Computed values

Si (space group Fd-3m), recoiling Si atom, bonded to 4 Si, 144-atom cell at 0 K, kicked along [0.72 1 0.27], 24° from pointing at a bonded neighbour, on a line that passes 1.0 Å from the Si atom 2.1 Å ahead by r²SCAN molecular dynamics (remark: not checked against measurements; may be too low, as the damage wasn't relaxed; from the kinematics of one head-on collision with a free atom) → minimum xenon ion kinetic energy to reach the recoil threshold for any stable defect 33.9 eV, minimum incident electron energy to transfer the threshold displacement energy (any surviving defect) 209 keV
hydroxylated monoclinic ZrO2(-111), with 4.5 bridging OH per nm², carrying the product of O-H* + Ru(tmm)(CO)3 → O-Ru(CO)3(tmm·H)*, reaction Ru(CO)3(tmm·H)* + H2 → Ru(CO)2(tmm·H)(H2)* + CO, 1.33 nm² slab cell, gas phase at 10 Pa by transition-state theory on ωB97M-V//r²SCAN+rVV10 (remark: not checked against measurements; a lower path may exist; the ligand could probably leave far faster unaided) → log10(r_net / s⁻¹) per site at 150 °C, competing reactions neglected -4.7, log10(r_net / s⁻¹) per site at 250 °C, competing reactions neglected -2.8, log10(r_net / s⁻¹) per site at 350 °C, competing reactions neglected -1.5, log10(r_net / s⁻¹) per site at 450 °C, competing reactions neglected -0.5
wurtzite GaN with Mg on 16.7% of the cation sites and Si on 16.7% of the cation sites, (0001) film at +2% biaxial strain, one quasi-random Ga32Mg8Si8N48 cell by r²SCAN+rVV10 → average Born effective charge of Ga perpendicular to the c axis 2.66 e, mean Born dynamical charge of Ga along [0001] or [001] (c axis) 2.77 e, average Born effective charge of Mg perpendicular to the c axis 1.88 e, mean Born dynamical charge of Mg along [0001] or [001] (c axis) 2.02 e, average Born effective charge of Si perpendicular to the c axis 3.16 e, mean Born dynamical charge of Si along [0001] or [001] (c axis) 3.21 e
bare AlAs(110) surface, neutral C atom on As's site, cell cross-section 1.36 nm² parallel to the surface by r²SCAN+rVV10 (remark: this method missed its lab check; may include the trapping of the dopant's carrier) → segregation energy from the sixth atomic layer to the top atomic layer, negative if favourable -0.05 eV, ΔE_seg(L6→L2), negative for favourable segregation -0.31 eV, segregation energy from the sixth atomic layer to the third atomic layer, negative if favourable 0.06 eV, fourth-layer segregation energy, referenced to the sixth layer, negative if favourable -0.04 eV
O-vacancy defect near the interface of an amorphous SiO2 film on amorphous InGaZnO4, interface 1, depth 1.6 Å into a-SiO2, CN(Si) = 2, CN(Zn) = 1 by HSE06 hybrid DFT (remark: one site in one model) → spin-only total magnetic moment of the supercell, charge state +1 1 Bohr magnetons, shortest Si-Zn distance across the vacancy in charge state +1 2.99 angstrom, maximum Hirshfeld spin moment on a single atom (Si), charge state +1 0.33 Bohr magnetons
originally adsorbate-free amorphous InGaZnO4 following oxygen-to-chlorine exchange (6.0 O removed per nm², 2 Cl added per O removed), reaction O(surface) + 2 HCl(g) → 2 Cl(surface) + H2O(g), simulation cell with a 1.16 nm² cross-section parallel to the surface by rev-vdW-DF2//r²SCAN+rVV10 (remark: not checked against measurements; a rebuilt layer, which a real surface needn't reach; one patch of a glass that a learned potential made) → average reaction energy from zero to this coverage -1.87 eV, avg. reaction energy, initial coverage 3.4 nm⁻², final coverage as stated -1.33 eV
tetragonal Hf0.5Zr0.5O2 in P42/nmc with non-compensating O vacancies at 3.12% of the O sites, epitaxially strained to the (111) plane of the polar phase at -2% biaxial strain, in its own lowest-energy orientation, single Hf16Zr16O62 SQS by r²SCAN+rVV10 (remark: not checked against measurements; the tetragonal cell is distorted, and is tetragonal only on average; the atoms moved further after the cell was relaxed, which leaves some stress) → calculated band gap (counting any defect levels) 1.27 eV
the gas-phase reaction HfF(OMe)3 → HfF(OMe)2 + OMe by PBE0-D3(BJ) (remark: not checked against measurements) → DH_298 (bond dissociation enthalpy) 469.1 kJ/mol, ΔS of reaction at T = 298 K and p = 1 bar 192 J/(mol K)
the gas-phase dissociative ionization e⁻ + BCl(OiPr) → BCl + OiPr⁺ (rearranged) + 2 e⁻ by CCSD(T)//ωB97X-D3(BJ) (remark: not checked against measurements) → thermodynamic energy threshold E_thr at 0 K 9.79 eV
a-SiO2 with 4.1 OH/nm², reaction O-H* + AlCl3 → O-AlCl2* + HCl (first ligand exchange), cell cross-section 1.45 nm² parallel to the surface by RPBE//r²SCAN+rVV10 (remark: not checked against measurements; one patch of a glass that a learned potential made) → adsorption energy before reaction (negative if bound) -0.88 eV, E(separated products) − E(separated reactants) -0.30 eV, ΔE_rxn from the separated reactants to the separated products, at the most favourable site found -0.68 eV, pre-desorption reaction energy, from separated reactants to adsorbed products -0.21 eV, desorption energy of the gaseous product -0.09 eV
borophosphosilicate glass with three B and two P to 14 Si (modelled as Si28B6P4O75), one HCl molecule, at one cell's bottleneck, in a ring of 7 Si, 2 B and 9 O atoms, centred 2.1 Å from the nearest atom of the undisturbed glass, closest contact H to O 1.95 Å by transition-state theory on r²SCAN+rVV10 (remark: not checked against measurements; the glass is a bond-switching model; may hold only below about 10^4 Pa; for the intact gas, which may also react with the glass; the top is approximate, as no saddle converged; uncertain by an order of magnitude or more; a real film may be far more permeable) → log10 of that cell's dilute-gas permeability in mol/(m s Pa) at 25 °C -24.8
amorphous HfO2 with 6.7 OH per nm², reaction Ru(tmm)(CO)3 → Ru(tmm)(CO)2* + CO (Ru(tmm)(CO)3 = tricarbonyl(trimethylenemethane)ruthenium) at a full inhibitor layer of trimethoxy(propyl)silane (bound by Si(nPr)(OMe)3 + H* → SiC5H13O2* + CH4O; 2.5 per nm²), 1.19 nm² cell by HSE06-D3(BJ)//r²SCAN+rVV10 (remark: not checked against measurements; from a constrained structure, not a true saddle; one patch of a glass that a learned potential made) → ΔE‡ relative to the separated reactants 4.81 eV, transition-state energy relative to the adsorbed state 5.32 eV, TS energy on the inhibited surface relative to that on the uninhibited surface, each at its best site 4.10 eV
TiN(111)/orthorhombic Hf0.5Zr0.5O2/TiN(111) stack with 5.6 additional O atoms per nm², Ti atom (bonded to 7 O at 2.08 to 2.23 Å and 1 Zr at 2.62 Å; 3.1 Å from the defect's centre; 2.5 Å into the orthorhombic Hf0.5Zr0.5O2 from the electrode's outer plane that the polarization points towards) at Al on N's site (in the electrode's outer plane that the polarization points towards) in a stack by LAK ΔSCF on r²SCAN geometries (remark: atoms' shifts narrowly missed their lab check; one small model of the interface; the oxide has a head-to-head domain wall; includes a wider rearrangement of the stack; atoms move off their sites) → Ti 2p core-level shift relative to the same atom in the defect-free structure -0.29 eV
CHC* on CN-precovered Ru(0001), 3.9 CN nm⁻², 1.02 nm² of surface per periodic cell by RPBE//rev-vdW-DF2 (remark: the same calculation in rev-vdW-DF2 missed its lab check on clean surfaces) → formation energy relative to CH4(g) and H2(g) 3.21 eV, E_ads − E_ads(clean surface), positive if weaker 0.63 eV
STHs (O-O peroxide defect, q = +2) in a-In-Zn-O (In/Zn = 1/5) by HISS (remark: a learned potential made the glass; not checked against measurements, and a related check on crystals missed) → inter-site SD of the +2/0 charge transition level (CTL) for sites at the top of the VB 0.22 eV, site-to-site standard deviation of the +2/0 thermodynamic transition level measured from the valence band maximum (sites at the valence band edge) 0.18 eV
the reaction H2O* + O* → 2 OH* on Al/Ir-terminated IrAl(110) by rev-vdW-DF2 (remark: not checked against measurements) → reaction energy with each species adsorbed separately -0.20 eV